Simulation summary

crystal  symmetry  case  method  remark  result
zinc-blende GaAs  F-43m  As on Ga's site next to a vacancy of Ga, in its lowest form at each charge  DFT-HSE06  -  CTL (-1/-2) referenced to the valence band edge, cell volume changed hydrostatically by -1.5% 1.256 eV; defect level (-1/-2) above Ev with -2% biaxial strain in the (001) plane, in the energetically preferred orientation 1.180 eV; ε(-1/-2) − E_VBM for the lowest-energy orientation under [110] uniaxial stress at -1% strain 1.174 eV; ε(-1/-2) − E_VBM for the lowest-energy orientation under [110] uniaxial stress at +1% strain 1.174 eV
α-Al2O3  R-3c  C on Al's site next to interstitial O, in its lowest form at each charge  DFT-HSE06  not checked against measurements  CTL (+1/-1) referenced to the valence band edge, cell volume changed hydrostatically by -1.5% 3.062 eV; CTL (+1/-1) referenced to the valence band edge, cell volume changed hydrostatically by +1.5% 2.935 eV; (+1/-1) charge transition level above the VBM at -2% biaxial strain in the (001) plane 3.111 eV; (+1/-1) charge transition level above the VBM at +2% biaxial strain in the (001) plane 2.690 eV; ε(+1/-1) − E_VBM for the lowest-energy orientation under [100] uniaxial stress at -1% strain 2.994 eV; ε(+1/-1) − E_VBM for the lowest-energy orientation under [100] uniaxial stress at +1% strain 2.941 eV
GaInO4Zn  P2/m  complex formed by interstitial O and a substitutional Al impurity at the Ga site, cations ordered, energetically most favourable configuration at each charge  DFT-HSE06  the supercell may bias an open shell's anisotropy; not checked against measurements  CTL (+2/+1) referenced to the valence band edge, cell volume changed hydrostatically by -1.5% 0.352 eV; CTL (+2/+1) referenced to the valence band edge, cell volume changed hydrostatically by +1.5% 0.428 eV; (+2/+1) charge transition level above the VBM at -2% biaxial strain in the (001) plane 0.282 eV; (+2/+1) charge transition level above the VBM at +2% biaxial strain in the (001) plane 0.511 eV; (+2/+1) charge transition level above the VBM at -1% strain under uniaxial stress along [100] 0.301 eV; (+2/+1) charge transition level above the VBM at +1% strain under uniaxial stress along [100] 0.480 eV
CuAu-I ordered In0.5Ga0.5As  P-4m2  missing Ga atom, atomically ordered alloy, global-minimum geometry for each charge state q  DFT-HSE06  the spin is unsure; not checked against measurements  CTL (-1/-2) referenced to the valence band edge, cell volume changed hydrostatically by -1.5% 0.346 eV; CTL (-1/-2) referenced to the valence band edge, cell volume changed hydrostatically by +1.5% 0.379 eV; (-1/-2) charge transition level above the VBM at -2% biaxial strain in the (001) plane 0.233 eV; (-1/-2) charge transition level above the VBM at +2% biaxial strain in the (001) plane 0.434 eV; (-1/-2) charge transition level above the VBM at -1% strain under uniaxial stress along [100] of the tetragonal cell, most favorable defect orientation 0.299 eV; (-1/-2) charge transition level above the VBM at +1% strain under uniaxial stress along [100] of the tetragonal cell, most favorable defect orientation 0.357 eV
wurtzite OZn  -  substitutional Li impurity at the Zn site, most stable geometry for each charge state  DFT-HSE06  unreliable, as a carrier is only weakly bound; not checked against measurements  CTL (0/-1) referenced to the valence band edge, cell volume changed hydrostatically by -1.5% 0.223 eV; CTL (0/-1) referenced to the valence band edge, cell volume changed hydrostatically by +1.5% 0.215 eV; (0/-1) charge transition level above the VBM at -2% biaxial strain in the (001) plane 0.230 eV; (0/-1) charge transition level above the VBM at +2% biaxial strain in the (001) plane 0.208 eV; ε(0/-1) − E_VBM for the lowest-energy orientation under [100] uniaxial stress at -1% strain 0.221 eV; ε(0/-1) − E_VBM for the lowest-energy orientation under [100] uniaxial stress at +1% strain 0.218 eV
argutite (GeO2)  -  complex formed by a missing O atom and a substitutional N impurity at the O site, most stable geometry for each charge state  DFT-HSE06  the supercell may bias an open shell's anisotropy; not checked against measurements  CTL (+2/+1) referenced to the valence band edge, cell volume changed hydrostatically by -1.5% 1.241 eV; CTL (+2/+1) referenced to the valence band edge, cell volume changed hydrostatically by +1.5% 1.290 eV; (+2/+1) charge transition level above the VBM at -2% biaxial strain in the (001) plane 1.280 eV; (+2/+1) charge transition level above the VBM at +2% biaxial strain in the (001) plane 1.265 eV; ε(+2/+1) − E_VBM for the lowest-energy orientation under [100] uniaxial stress at -1% strain 1.273 eV; ε(+2/+1) − E_VBM for the lowest-energy orientation under [100] uniaxial stress at +1% strain 1.270 eV
wurtzite GaN  P6_3mc  substitutional Mg impurity at the Ga site, most stable geometry for each charge state  DFT-HSE06  unreliable, as a carrier is only weakly bound; not checked against measurements  CTL (0/-1) referenced to the valence band edge, cell volume changed hydrostatically by -1.5% 0.221 eV; CTL (0/-1) referenced to the valence band edge, cell volume changed hydrostatically by +1.5% 0.213 eV; (0/-1) charge transition level above the VBM at -2% biaxial strain in the (001) plane 0.227 eV; (0/-1) charge transition level above the VBM at +2% biaxial strain in the (001) plane 0.197 eV; ε(0/-1) − E_VBM for the lowest-energy orientation under [100] uniaxial stress at -1% strain 0.219 eV; ε(0/-1) − E_VBM for the lowest-energy orientation under [100] uniaxial stress at +1% strain 0.214 eV
zinc-blende Si0.5Ge0.5  -  complex formed by H in an interstitial position and a missing Si atom, atomically ordered alloy, global-minimum geometry for each charge state q  DFT-HSE06  not checked against measurements  CTL (+1/0) referenced to the valence band edge, cell volume changed hydrostatically by -1.5% 0.106 eV; CTL (+1/0) referenced to the valence band edge, cell volume changed hydrostatically by +1.5% 0.173 eV; ε(+1/0) − E_VBM for the lowest-energy orientation under [110] uniaxial stress at +1% strain 0.123 eV
w-AlN  -  complex formed by a substitutional Si impurity at the Al site and a substitutional O impurity at the N site, most stable geometry for each charge state  DFT-HSE06  the pair may not be bound; its two charges lie on unlike sites or axes; not checked against measurements  CTL (+2/0) referenced to the valence band edge, cell volume changed hydrostatically by -1.5% 3.863 eV; CTL (+2/0) referenced to the valence band edge, cell volume changed hydrostatically by +1.5% 3.761 eV; (+2/0) charge transition level above the VBM at -2% biaxial strain in the (001) plane 4.064 eV; (+2/0) charge transition level above the VBM at +2% biaxial strain in the (001) plane 3.509 eV; ε(+2/0) − E_VBM for the lowest-energy orientation under [100] uniaxial stress at -1% strain 3.836 eV; ε(+2/0) − E_VBM for the lowest-energy orientation under [100] uniaxial stress at +1% strain 3.738 eV
diamond cubic Si  -  complex formed by a substitutional Ga dopant and a substitutional Al dopant, most stable geometry for each charge state  DFT-HSE06  the pair may not be bound  CTL (-1/-2) referenced to the valence band edge, cell volume changed hydrostatically by -1.5% 0.956 eV; CTL (-1/-2) referenced to the valence band edge, cell volume changed hydrostatically by +1.5% 0.967 eV; defect level (-1/-2) above Ev with -2% biaxial strain in the (001) plane, in the energetically preferred orientation 0.879 eV; ε(-1/-2) − E_VBM for the lowest-energy orientation under [110] uniaxial stress at -1% strain 0.916 eV; ε(-1/-2) − E_VBM for the lowest-energy orientation under [110] uniaxial stress at +1% strain 0.948 eV
cubic diamond (C)  -  substitutional Sb dopant, most stable geometry for each charge state  DFT-HSE06  -  CTL (+1/0) referenced to the valence band edge, cell volume changed hydrostatically by -1.5% 5.211 eV; CTL (+1/0) referenced to the valence band edge, cell volume changed hydrostatically by +1.5% 5.143 eV; defect level (+1/0) above Ev with -2% biaxial strain in the (001) plane, in the energetically preferred orientation 5.000 eV; defect level (+1/0) above Ev with +2% biaxial strain in the (001) plane, in the energetically preferred orientation 4.572 eV; ε(+1/0) − E_VBM for the lowest-energy orientation under [110] uniaxial stress at -1% strain 5.078 eV
beta-N4Si3  P6_3/m  substitutional Pd impurity at the Si site, most stable geometry for each charge state  DFT-HSE06  the spin is unsure; the supercell may bias an open shell's anisotropy; not checked against measurements  CTL (-1/-2) referenced to the valence band edge, cell volume changed hydrostatically by -1.5% 2.720 eV; CTL (-1/-2) referenced to the valence band edge, cell volume changed hydrostatically by +1.5% 2.632 eV; (-1/-2) charge transition level above the VBM at -2% biaxial strain in the (001) plane 2.633 eV; (-1/-2) charge transition level above the VBM at +2% biaxial strain in the (001) plane 2.696 eV; ε(-1/-2) − E_VBM for the lowest-energy orientation under [100] uniaxial stress at -1% strain 2.652 eV; ε(-1/-2) − E_VBM for the lowest-energy orientation under [100] uniaxial stress at +1% strain 2.684 eV
m-HfO2  -  complex formed by Li in an interstitial position and a substitutional C impurity at the O site, most stable geometry for each charge state  DFT-HSE06  the supercell may bias an open shell's anisotropy; not checked against measurements  CTL (+1/0) referenced to the valence band edge, cell volume changed hydrostatically by -1.5% 2.610 eV; CTL (+1/0) referenced to the valence band edge, cell volume changed hydrostatically by +1.5% 2.711 eV; (+1/0) charge transition level above the VBM at -2% biaxial strain in the (001) plane 2.877 eV; (+1/0) charge transition level above the VBM at +2% biaxial strain in the (001) plane 2.472 eV; (+1/0) charge transition level above the VBM at -1% strain under uniaxial stress along [100] 2.748 eV; (+1/0) charge transition level above the VBM at +1% strain under uniaxial stress along [100] 2.553 eV
monoclinic O2Zr  -  substitutional Sb impurity at the Zr site, most stable geometry for each charge state  DFT-HSE06  not checked against measurements  CTL (+1/-1) referenced to the valence band edge, cell volume changed hydrostatically by -1.5% 3.313 eV; CTL (+1/-1) referenced to the valence band edge, cell volume changed hydrostatically by +1.5% 3.132 eV; (+1/-1) charge transition level above the VBM at -2% biaxial strain in the (001) plane 3.550 eV; (+1/-1) charge transition level above the VBM at +2% biaxial strain in the (001) plane 2.944 eV; (+1/-1) charge transition level above the VBM at -1% strain under uniaxial stress along [100] 3.277 eV; (+1/-1) charge transition level above the VBM at +1% strain under uniaxial stress along [100] 3.148 eV
HfZrO4  Pc  interstitial H next to interstitial H, an ordered alloy, in its lowest form at each charge  DFT-HSE06  the pair may not be bound; not checked against measurements  CTL (+2/0) referenced to the valence band edge, cell volume changed hydrostatically by -1.5% 3.827 eV; CTL (+2/0) referenced to the valence band edge, cell volume changed hydrostatically by +1.5% 3.817 eV; (+2/0) charge transition level above the VBM at -2% biaxial strain in the (001) plane 3.850 eV; (+2/0) charge transition level above the VBM at +2% biaxial strain in the (001) plane 3.791 eV; (+2/0) charge transition level above the VBM at -1% strain under uniaxial stress along [100] 3.791 eV; (+2/0) charge transition level above the VBM at +1% strain under uniaxial stress along [100] 3.838 eV
rock-salt MgO  -  complex formed by a missing O atom and a missing O atom, most stable geometry for each charge state  DFT-HSE06  the pair may not be bound; the supercell may bias an open shell's anisotropy; a doubtful electronic state; not checked against measurements  CTL (+2/+1) referenced to the valence band edge, cell volume changed hydrostatically by -1.5% 3.253 eV; CTL (+2/+1) referenced to the valence band edge, cell volume changed hydrostatically by +1.5% 3.321 eV; defect level (+2/+1) above Ev with -2% biaxial strain in the (001) plane, in the energetically preferred orientation 3.151 eV; defect level (+2/+1) above Ev with +2% biaxial strain in the (001) plane, in the energetically preferred orientation 3.307 eV; ε(+2/+1) − E_VBM for the lowest-energy orientation under [110] uniaxial stress at -1% strain 3.236 eV; ε(+2/+1) − E_VBM for the lowest-energy orientation under [110] uniaxial stress at +1% strain 3.260 eV